Calculated properties

With RPBE//rev-vdW-DF2, we obtain for BH$_{3}$* → BH$_{2}$* + H* on Ru(0001) precovered with 6.9 Cl/nm² (1.02 nm² cell) (remark: not checked against measurements) a reaction energy with each species adsorbed separately of -0.25 eV.
Calculations on one Ca atom on free-standing monolayer 1H-MoS2 with Nb in place of one Mo with RPBE on r2SCAN+rVV10 geometries (remark: not checked against measurements) yield a through-sheet diffusion barrier from where the atom lands of 7.97 eV.
With HSE06, we obtain for substitutional Ru on the Si site (Ru$_{\mathrm{Si}}$) in 3C-silicon carbide (space group F$\bar{4}$3m, cubic) (3C polytype, charge +1, spin 1/2, about D2d symmetry, nucleus: Ru with 4 C at 1.96 Å, part of the defect and with the most spin) (remark: transition-metal guests' couplings missed their lab check; the orbital term is left out, and may be large) an isotropic hyperfine coupling constant a$_{iso}$ for ruthenium-101 of 46.1 MHz and an axial component b of the ¹⁰¹Ru hyperfine tensor (A∥ = A$_{iso}$ + 2b) of -29.6 MHz.
With LAK on r2SCAN geometries, we obtain for the O atom (of those within 4 Å) whose 1s level changes most at an O vacancy holding one H (charge +1) in amorphous ternary oxide containing gallium and zinc in a mole ratio of 1 to 5 (remark: such values missed their lab check; a learned potential made the glass; some sites include a lasting rearrangement of the glass) a size of the quadrupole coupling C_Q of ¹⁷O, mean over the 4 sites where it's bonded to 3 Zn of 4.11 MHz and a size of the quadrupole coupling C_Q of ¹⁷O, mean over the 3 sites where it's bonded to 4 Zn of 2.58 MHz.
With harmonic transition-state theory on rev-vdW-DF2, we obtain for Si$_{3}$H$_{8}$(ads) → SiH$_{3}$SiH$_{2}$SiH$_{2}$(ads) + H(ads) on Ni-terminated δ-Ni$_{2}$Si(100) (axes b < a < c), Cl-precovered at 5.7 nm⁻² (1.05 nm² cell) (remark: this method missed its lab check on clean surfaces' barriers; an adsorbate has partly split) a lg(k$_{rev}$/s⁻¹) at 300 °C, site-normalised, unit coverages of 6.3.
Calculations on an O atom (neighbours Ga at 1.92 Å (which has 4 O), Ga at 1.97 Å (5 O), Ga at 1.98 Å (4 O), In at 2.43 Å (6 O)) in amorphous oxide with a metal composition of In:Ga:Zn = 2:3:1 (defect-free, quenched sample 6, 1 eV broadening, energy scale calibrated to ZnO's measured peak) with LAK with a full core hole on r2SCAN geometries (remark: such values missed their lab check; a learned potential made the glass) yield a photon energy at which the O K-edge absorption cross section first reaches 0.25 Mb of 533.00 eV, an O K-edge XAS intensity-weighted average energy (IWAE, 528–548 eV) of 538.62 eV, an O K-edge XANES peak energy (peak 1 of 2) of 535.0 eV and a photon energy of O K-edge absorption peak 2 of 2 of 538.9 eV.
With r2SCAN+rVV10, we obtain for the etch step *GaBr + Br2(g) → *GaBr-Br + Br (on 1 As), where Br is shared with Ga (Br2 splitting its Br-Br bond; once the site has reacted with 1 Br2) on GaAs(110) (clean surface) (1.35 nm² cell) a zero-point energy correction to the adsorption energy prior to reaction of 0.01 eV and a change in zero-point energy from the separated reactants to the product of 0.01 eV.
With HSE06, we obtain for the N–vacancy complex (N$_{\mathrm{O}}$–V$_{\mathrm{Al}}$) in theta-aluminium oxide (charge -2, spin 1, on the Al site with 4 O at a mean 1.77 Å and the O site with 3 Al at a mean 1.83 Å, about Cs symmetry, nucleus: Al with 6 O at 1.81 to 2.08 Å, part of the defect, 6.33 Å from the atom with the most spin) (remark: the isotropic part lacks core polarization) a smallest-magnitude principal value of the ²⁷Al hyperfine tensor of -0.07 MHz, an intermediate-magnitude principal value of the ²⁷Al hyperfine tensor of -0.07 MHz and an aluminum-27 A-tensor principal value with the largest magnitude of 0.14 MHz.
Calculations on a B atom (bonded to 3 Cl, and to N of the surface) of intact adsorbed BCl3 on β-Si$_{3}$N$_{4}$ (10$\bar{1}$0) facet functionalized with NH$_{2}$ at 4.5/nm² and NH at 4.5/nm² (coverage 0.76 per nm²) with PBEsol ΔSCF on r2SCAN+rVV10 geometries (remark: not checked against measurements) yield a B 1s chemical shift referenced to the boron atom bonded to 3 Cl in the free BCl$_{3}$ molecule of -2.86 eV.
With CCSD(T)//ωB97X-D3(BJ), we obtain for the gas-phase dissociative electron attachment e⁻ + CrO2H(NMe2) → CrO2(NMe2) + H⁻ (remark: not checked against measurements; some of this molecule's thresholds have a large triples correction; spin-contaminated) a thermodynamic energy threshold E$_{thr}$ at 0 K of 1.97 eV.
With PBEsol on r2SCAN geometries, we obtain for a neutral Al vacancy (V$_{\mathrm{Al}}$) in intermetallic ScAl (space group Pm$\bar{3}$m, cubic) (rich limits set by the pure elements or spontaneous vacancies, ignoring other compounds) (remark: not checked against measurements) a defect formation energy (Sc-rich) of 0.58 eV and a defect formation energy (Al-rich) of 1.51 eV.
With r2SCAN on PBEsol geometries, we obtain for amorphous solid Ti$_{24}$W$_{36}$N$_{40}$ (melt-quenched) (remark: its elements have begun to separate, so it may depend on the cell's size; a learned potential made the glass) an approximate relative weight of Ti states in the projected DOS at E$_{F}$ of 36 %, an approximate relative weight of W states in the projected DOS at E$_{F}$ of 57 % and an approximate relative weight of N states in the projected DOS at E$_{F}$ of 7 %.
With RPBE on r2SCAN geometries, we obtain for Sn_Zr in a-Ru$_{50}$Zr$_{50}$ (mean over sites) (remark: not checked against measurements; a learned potential made the glass; only 1 site gave a value; sites were chosen for an easy hop of the host's atom) a vacancy binding energy, E$_{b}$, with a neighbouring Zr vacancy (positive if attractive) of 0.19 eV and a ΔE‡ for the hop into a neighboring Zr vacancy of 0.29 eV.
With optB86b-vdW on r2SCAN geometries, we obtain for interstitial Ni in Ta4N5 (space group I4/m) (remark: not checked against measurements) an E$_{sol}$(Ni) vs. bulk Ni of 1.89 eV.
With r2SCAN+rVV10, we obtain for a surface Si atom (bonded to 3 O, and to O of the adsorbate; 0.1 Å below the adsorbate-free surface's top heavy atom; one of 2 alike) beside reacted O3 (split into OH (with H from the slab, on Si) and HO2 (with H from the slab, on Si)) on α-cristobalite SiO$_{2}$(101) with 4.9 Si-H groups per nm² (coverage 0.61 per nm²) (remark: other products may be lower) a Si-O bond length (min) of 1.61 Å, a maximum bond distance r$_{max}$(Si–O) of 1.62 Å and a substrate–adsorbate bond distance d(Si–O) of 1.65 Å.
With r2SCAN, we obtain for the O-substituted N dangling bond (three Ga back-bonds) near the HfO$_{2}$/GaN(0001) interface (1.3 Å into the GaN from interface 2, the N face, (000-1), of GaN against HfO2) (remark: one site in one model; not checked against measurements) a passivation reaction energy (negative if exothermic) exchanging atoms with O$_{2}$ molecules and N$_{2}$ molecules at a Fermi level at mid-gap of GaN of -3.76 eV.
Calculations on substitutional Y on the Ge site (Y$_{\mathrm{Ge}}$) in α-quartz germanium oxide (space group P3$_{1}$21, trigonal) (charge +2, spin 3/2, about C1 symmetry, nucleus: O with 2 Ge at 1.75 Å, 5.13 Å from the atom with the most spin) with PBEsol on HSE06 geometries (remark: a lower, rearranged state exists; a state with opposed spins is lower; the ground state is unsure) yield a Fermi contact hyperfine coupling a$_{iso}$ of ¹⁷O of -0.94 MHz, a uniaxial hyperfine constant b of the oxygen-17 nucleus (A∥ = a + 2b) of -3.43 MHz, a ¹⁷O C$_{Q}$ of -6.89 MHz and a Voronoi spin population of the atom of 0.064 electrons.
Calculations on the etch step *InF2 + HF(g) → *InF2-F + H (on 1 O), where F is shared with In and In (HF splitting its H-F bond; once the site has reacted with 2 HF) on clean bixbyite-type In$_{2}$O$_{3}$(111) (1.78 nm² cell) with RPBE//r2SCAN+rVV10 (remark: not checked against measurements; a lower path may exist) yield an activation barrier relative to the adsorbed reactants of 1.57 eV, an E$_{TS}$ (relative to separated reactants) of 0.92 eV and a reverse activation barrier of 0.46 eV.
Calculations on Ni(CH$_{2}$CHCH$_{2}$)$_{2}$ on Si-terminated NiSi$_{2}$(111) with 15.6 preadsorbed Si atoms per nm² (1.15 nm² cell) with rev-vdW-DF2 yield a net adsorbate charge (Bader partitioning of the electron density) of -1.34 e, a Δφ on adsorption of -0.74 eV and a highest unscaled harmonic adsorbate frequency ω$_{max}$ of 3108 cm⁻¹.
With rev-vdW-DF2, we obtain for the reaction Rh(CH2CHCHCH2)* + O* → Rh* + CH2CHCH(CH2)O* on Rh(100) (remark: this method missed its lab check; an earlier saddle may be higher) an activation energy relative to the separately adsorbed reactants of 1.82 eV.
Calculations on an O atom (of a hydroxyl; neighbours Ga at 2.01 Å (which has 5 O), Zn at 2.02 Å (5 O), Ga at 2.21 Å (5 O); H at 0.976 Å; 0.98 Å from the defect) at two interstitial H from a split H2 (charge 0; as one H on metal and a hydroxyl; the metals nearest to either H are Zn at 1.6 Å, Ga at 2.4 Å, Zn at 2.5 Å, Ga at 2.6 Å and Zn at 2.7 Å) in a-InGaZnO$_{4}$ at a low density of 5.53 g/cm³ with LAK on r2SCAN geometries (remark: such values missed their lab check; a learned potential made the glass) yield a ¹⁷O NMR quadrupolar coupling parameter C_Q of -5.52 MHz and an EFG tensor asymmetry of 0.52.
Calculations on the attack of HF$_{2}$⁻, accompanied by NH$_{4}$⁺, that cleaves the Si–O bond of Si(OSiH$_{3}$)(OH)F-OSiH$_{3}$ (a molecular model of SiO$_{2}$) in water (3 further explicit waters, etchant at 1 mol/L, its parts already together, associative path) with ωB97M-V/C-PCM//B3LYP-D4 (remark: this method missed its lab check; in ωB97M-V/SMD it lies below a neighboring minimum, so is no barrier from that side) yield a G$_{rel}$ of the 1st TS (forming Si–F bond, 25 °C, zero at separated reactants) of 41.0 kJ/mol.
With r2SCAN, we obtain for an O atom (bonded to 2 In and 1 Ga; 2.42 Å from the defect) at interstitial H (charge -1; as a hydroxyl; nearest metals Zn at 2.4 Å, In at 2.6 Å, In at 2.7 Å, Ga at 2.9 Å and Zn at 2.9 Å) in amorphous oxide with a metal composition of In:Ga:Zn = 1:1:2 (remark: such values missed their lab check; a learned potential made the glass; it may ionize in a larger cell; metals trap two of the electrons, and in HSE06 such forms are almost never as stable as charge +1; includes a lasting rearrangement of the glass) a ¹⁷O NMR quadrupolar coupling parameter C_Q of 4.32 MHz and an EFG tensor asymmetry of 0.69.
Calculations on a Ga dangling bond with three N back-bonds and added OH near the SiO$_{2}$ interface on the polar faces of GaN (0.7 Å into the GaN from interface 1, the Ga face, (0001), of GaN against SiO2) with r2SCAN (remark: one site in one model; shallow levels aren't counted; a lower structure may be missing; the passivant also bonds to other atoms; its depth differs with its charge) yield a stable charge state for E$_{F}$ from E$_{V}$ to E$_{C}$ in GaN of 0.00 e.